{"formula": "tetragonal zircon bismuth orthovanadate", "sg": "I4_1/amd, No. 141", "case": "uniaxially strained by +2.4% along [110]", "experiment": "unstrained BiVO4 (dreyerite, I41/amd): density = 6.25 g/cm³ (X-ray); unstrained BiVO4 (dreyerite, zircon type, I41/amd): a = 7.303, c = 6.458 Å", "xc": "PBE", "a-axis lattice constant [Å]": 7.421, "lattice parameter c [Å]": 6.468, "theoretical density [g/cm^3]": 6.046, "mean distance to the closest neighbouring atom [Å]": 1.847, "shortest V–neighbor distance in the first coordination shell [Å]": 1.730, "first-shell V bond distance (max.) [Å]": 1.730}